Computed values

A-type La₂O₃, Si–Ge complex (Si_{La}–Ge_{La}), charge 0, C1 but nearly Cs symmetry, local vibrational mode: the highest of 4 found about its light atoms, mainly a stretch of O-Si; r2SCAN meta-GGA (remark: its lab check passed, but had no case like this); change in harmonic wavenumber when the defect's silicon-28 atom is replaced by silicon-30 -13.7 cm⁻¹; harmonic isotopic shift on replacing ¹⁶O with ¹⁸O at a site 1.64 Å from the defect's Si -17.3 cm⁻¹
the reactant complex of the gas-phase ligand exchange IrHF5 + SiH4 → IrH2F4 + SiH3F, quartet; r2SCAN-D4//ωB97X-D3(BJ) (remark: not checked against measurements; strong spin-orbit coupling is left out); relative enthalpy at 298 K (vs. separated reactants) -1.4 kJ/mol
S at the Ru(0001)/N-terminated WC-type TaN(0001) coincidence interface, Γ = 1/1.01 atoms/nm², 16:13 interface supercell, twisted by 13.9°, TaN lattice strained 2.2% and 2.2%; DFT (PBEsol) (remark: not checked against measurements; an idealized interface, with no sites tried inside the TaN); segregation energy at the preferred site with respect to the substitutional position in bulk Ru (negative = exothermic) -1.89 eV
AlH(CH₃)₂* → AlH(CH₃)* + CH₃* on Al/Ir-terminated IrAl(110) with 15.6 Ir/nm² preadsorbed, simulation cell of 1.02 nm² in the surface plane; rev-vdW-DF2 (remark: this method puts whole depositions too far uphill; a bond is so stretched that an adsorbate may be little more than its pieces; a pose with a barely broken bond is lower; an adsorbed state may be short-lived; it may split as it lands); ΔE_r (each adsorbed species calculated separately) -0.74 eV
rock-salt MgO, N–Li complex (N_{O}–Li_{Mg}), charge 0, spin 1, about C2v symmetry, nucleus: Mg with 5 O at 2.00 to 2.09 Å and 1 N at 2.25 Å, 2.25 Å from the atom with the most spin; PBEsol on HSE06 geometries; ²⁵Mg NQCC 2.29 MHz; local spin population from Voronoi analysis 0.025 electrons
gallium zinc oxide (amorphous, 1 Ga per 1 Zn), Ga atom (bonded to 4 O at 1.83 to 1.86 Å), quenched, defect-free, sample ID 8; r2SCAN meta-GGA (remark: such values missed their lab check; a learned potential made the glass); ⁷¹Ga C_Q 5.9 MHz; EFG tensor asymmetry 0.27
AlAs (space group F-43m) doped with 6.8×10²⁰ cm⁻³ Si occupying 3.12% of the As sublattice, periodic neutral impurities, r2SCAN lattice of the undoped host, spin-orbit coupling neglected; HSE06 on r2SCAN geometries (remark: this method missed its lab check); hole optical effective mass 0.528 m_e; unscreened plasma frequency 1.34 eV
2H-WSe2 (P63/mmc) with Te on 2.08% of the Se sites (6.7×10²⁰ cm⁻³), bulk layered crystal, periodic array of neutral dopants, at the undoped r2SCAN+rVV10 lattice, no spin-orbit coupling; r2SCAN on r2SCAN+rVV10 geometries (remark: the same calculation in HSE06 missed its lab check); calculated energy gap change due to doping, between the band edges of host character -0.015 eV
the aqueous cleavage of the Si-O bond of Si(CH3)2-O in the ring Si(CH3)2O(SiH2O) (a cluster model of a low-k organosilicate) by H3PO4, 3 further explicit waters, etchant at 1 mol/L, associative path; ωB97M-V/C-PCM//B3LYP-D4 (remark: this method missed its lab check; the change with temperature is unreliable); decadic logarithm of the Eyring–Polanyi rate per bond in s⁻¹ at 80 °C with etchant at 1 mol dm⁻³ 2.9; decadic logarithm of the Eyring–Polanyi rate per bond in s⁻¹ at 160 °C with etchant at 1 mol dm⁻³ 2.9
amorphous Ga2O3, nearest metal to an H on metal at an O vacancy holding two H (charge +2); HSE06 ΔSCF on r2SCAN geometries (remark: not checked against measurements; a learned potential made the glass; without the cell's charged background, about 0.2 eV higher per unit of positive charge); average Ga 2p binding energy shift for 8 sites occupied by Ga, with respect to the Ga average in the defect-free film 0.33 eV; Ga 2p binding energy minus its mean value in the defect-free film (minimum over 8 Ga sites) -0.37 eV; highest Ga 2p core-level shift among 8 Ga sites, relative to the mean Ga 2p binding energy of the defect-free film 0.67 eV; Ga 2p XPS binding energy shift from the gallium average of the defect-free film, mean of the 4 sites coordinated to 3 O and 1 H 0.15 eV; Ga 2p XPS binding energy shift from the gallium average of the defect-free film, mean of the 4 sites coordinated to 4 O and 1 H 0.52 eV
the reaction HfCpNCl2* → HfCpCl2* + N* on Hf/N-terminated HfN(100); r2SCAN+rVV10//rev-vdW-DF2 (remark: this method puts whole depositions too far uphill); ΔE_r (each adsorbed species calculated separately) 1.87 eV
first transition state in the aqueous cleavage of the In-O bond of In(OH)2(H2O)-OSn(OH)3 (a cluster model of an oxide of In, Ga, Zn or Sn, such as IGZO or ITO) by HCl, 3 further explicit waters, etchant at 1 mol/L, its parts already together, a path on which the metal first binds the new group; at this point: In-Cl forms; B3LYP-D4/C-PCM; abs(ν_imag) 57 cm⁻¹
aqueous reaction S(O)2(OH)(OOH) + H16Si10 (SMILES [SiH2]1[SiH]2[SiH2][SiH]3[SiH2][SiH]1[SiH2][SiH]([SiH2]2)[SiH2]3) → H16OSi10 (SMILES O1[SiH2][SiH]2[SiH2][SiH]3[SiH2][SiH]1[SiH2][SiH]([SiH2]2)[SiH2]3) + H2SO4, 1 mol dm⁻³ in pure water, undissociated forms, no explicit solvent; ωB97M-V/C-PCM//B3LYP-D4 (remark: checked against only a few measurements); Gibbs free energy of reaction at 25 °C -486.8 kJ/mol
reaction Ir(EtCp)(cod)* → Ir(cod)* + (EtCp)* on Ir(211) precovered with 5.5 H per nm², 1.82 nm² cell, cod: 1,5-cyclooctadiene; optB88-vdW//rev-vdW-DF2 (remark: the same calculation in rev-vdW-DF2 missed its lab check on clean surfaces' barriers; the barrier may be far too high, as the path may not begin at the reactant's lowest pose; any barrier to entering the layer is left out; DFT didn't follow the whole path); E_TS relative to the gas-phase reactant -0.52 eV
amorphous indium gallium zinc oxide with an atomic ratio of In:Ga:Zn = 1:3:6, O atom (bonded to 1 In, 1 Ga and 1 Zn at 1.83 to 2.17 Å), quenched, defect-free, sample ID 6; HSE06 on r2SCAN geometries (remark: such values missed their lab check; a learned potential made the glass); ¹⁷O quadrupolar coupling constant C_Q 5.01 MHz
cubic Sc2O3 (space group Ia-3), N on O's site next to N on O's site, in its lowest form at each charge; r2SCAN meta-GGA (remark: not checked against measurements); relaxation volume in charge state +1 with the Fermi level at the valence band maximum 3.1 Å^3; relaxation volume at charge +1, Fermi level at the bottom of the conduction band 4.5 Å^3
Si(110):H (1 H per top Si), etch step (*Si)Si(OH)3 + HF(g) → *SiH + SiF(OH)3(g) (HF breaking the last Si-Si back bond; once the site has reacted with 2 H2O), periodic slab with a lateral area of 1.25 nm²; rev-vdW-DF2//r2SCAN+rVV10 (remark: not checked against measurements); adsorption energy ΔE_ads of the unreacted species (more negative = more strongly bound) -0.47 eV
bare Ta(110), surface Ta atom (bonded to 10 Ta, and to O of the adsorbate; 0.1 Å above the adsorbate-free surface's top heavy atom; one of 3 alike) beside reacted N2O (split into N2 (on Ta) and O (on Ta)), coverage 0.81 per nm²; r2SCAN ΔSCF on r2SCAN+rVV10 geometries (remark: other products may be lower); Ta 4f7/2 BE (vs. E_F, one-point calibration to experiment) 22.36 eV; ΔBE(Ta 4f7/2) vs. the substrate peak 0.79 eV; ΔBE_initial(Ta 4f7/2) vs. substrate peak 0.83 eV; final-state (screening) contribution to the Ta 4f7/2 binding energy shift from the substrate line -0.04 eV
gallium zinc oxide (amorphous, 1 Ga per 2 Zn), O atom (neighbours Zn at 1.80 Å (which has 3 O), Ga at 1.89 Å (4 O), Zn at 1.99 Å (5 O), Zn at 2.16 Å (4 O); 3.59 Å from the defect) at an O vacancy (charge +2; the missing O was bonded to 1 Ga and 3 Zn; nearest metals Zn at 2.5 Å, Zn at 2.7 Å, Zn at 2.8 Å, Zn at 2.9 Å and Ga at 3.0 Å), 1 eV broadening, energies calibrated against the measured ZnO peak; LAK with a full core hole on r2SCAN geometries (remark: not checked against measurements; a learned potential made the glass; includes a lasting rearrangement of the glass); oxygen K-edge photoabsorption cross section at peak 1 of 2 0.94 Mb; X-ray absorption cross-section σ at the 2nd of 2 O K-edge peaks 0.52 Mb
adsorbed Ir monomer on clean ZrO₂(1̄11) (monoclinic phase), not reacted with the substrate; r2SCAN+rVV10 (remark: this method missed its lab check; rests on an intact structure that is metastable against reacting with the surface); energy gain on adsorption of an isolated atom, E(slab) + E(free atom) − E(adatom/slab) 3.11 eV
single osmium adatom on a bare TaC(100) surface; rev-vdW-DF2 (remark: the same calculation in r2SCAN+rVV10 missed its lab check on metal adatoms); adsorption energy relative to the free atom (negative = bound) -5.750 eV
Ru₂Al₃ (space group I4/mmm, tetragonal), unsupported (001) film with a thickness of 2.86 nm, made, atomic layers: 20, termination: Al on Ru (both faces), unrelaxed first interlayer spacing: 1.26 Å, temperature: 300 K, current direction: [010]; r2SCAN meta-GGA (remark: not checked against measurements); ballistic Landauer conductance per width 17.9 G₀/nm; Sharvin conductance per unit cross section G_Sh/A 0.486 ×10¹⁵ S/m²; ballistic conductance per unit area relative to bulk 0.996; fraction of bulk conductivity at the same constant scattering time 1.01
6-layer MoS₂ film with stacking AbA BcB CaC BcB CaC BcB, lettered from the bottom, stacking sequence read from the bottom up, capital letters denote anions; optB86b-vdW (remark: not checked against measurements); mean on-site electrostatic potential of layer 2 with respect to that of layer 1 (layers labeled from the bottom) -50.2 mV; mean on-site electrostatic potential of layer 3 with respect to that of layer 2 (layers labeled from the bottom) -57.7 mV; mean on-site electrostatic potential of layer 4 with respect to that of layer 3 (layers labeled from the bottom) 56.7 mV; mean on-site electrostatic potential of layer 5 with respect to that of layer 4 (layers labeled from the bottom) -56.7 mV; mean on-site electrostatic potential of layer 6 with respect to that of layer 5 (layers labeled from the bottom) 48.6 mV
BN (space group F4̄3m, cubic), H–Be complex (Hᵢ–Be_{B}), charge -1, spin 1/2, about C3v symmetry, nucleus: N with 4 B at 1.55 to 1.57 Å, 3.19 Å from the atom with the most spin, mean of 3 alike; HSE06 hybrid DFT (remark: this charge is never the stable one); p-orbital spin population in the atom's PAW sphere 0.005 electrons